Simulation summary

CdMg4O5 [I-4m2] | LDA | electron band mass: 0.34 mₑ
trigonal CaAu2AgZn2 [P-3m1] | HSE06 | density of states within about 0.2 eV of the Fermi energy: 0.301 states/eV per atom | Voigt–Reuss–Hill shear modulus: 27.19 GPa | Young's modulus E in the Hill approximation: 71.64 GPa | elastic tensor component C11: 134.2 GPa | elastic tensor component C12: 70.11 GPa | elastic tensor component C13: 43.54 GPa
β-zirconium(IV) molybdate, uniaxial strain ∥ [100]: +2% | r²SCAN | lowest zone-center optical phonon frequency (negative if imaginary): 64.08 cm⁻¹ | relative permittivity ε_r (electronic contribution, averaged over directions): 4.596 | long-wavelength refractive index n_∞ averaged over polarisation directions: 2.144
trigonal Na2ThBr6 [P-31m] | optB88-vdW | formation energy from the elements: -2.00 eV atom⁻¹
Ta3Mo5 [P-4m2] | PET-OMAD-S (machine-learned potential) | bulk modulus: 232 GPa
CdTa2O6 [C2/m] | r²SCAN (remark: without LO-TO splitting) | highest optical phonon frequency at Γ: 854 cm⁻¹
hexagonal Ag2NiSi [P63/mmc] | PBEsol | density of states within about 0.2 eV of the Fermi energy: 0.472 states/eV per atom | Voigt–Reuss–Hill shear modulus: 45.82 GPa | Young's modulus E in the Hill approximation: 123.3 GPa | elastic tensor component C11: 212.5 GPa | elastic tensor component C12: 129.7 GPa | elastic tensor component C13: 107.2 GPa
Y2NiGa [P4/mmm] | PBEsol | theoretical band gap: 0.00 eV
LaCr2Si2C [P4/mmm] | PBEsol+DMFT | largest lasting magnetic moment of any d shell in the paramagnetic regime: 0.633 μB | maximum equal-time d-shell moment: 1.991 μB | mass enhancement m*/m: 1.638
cubic Sr4Cd [Pm-3m] | vdW-DF2 | volume: 54.8 A^3/atom
Y3InO6 [R3] | HSE06 | formation energy from the elements: -3.15 eV atom⁻¹
cubic TaRhNi4 [F-43m], +0.75% (001) biaxial strain | SCAN+rVV10 | density of states within about 0.2 eV of the Fermi energy: 1.032 states/eV per atom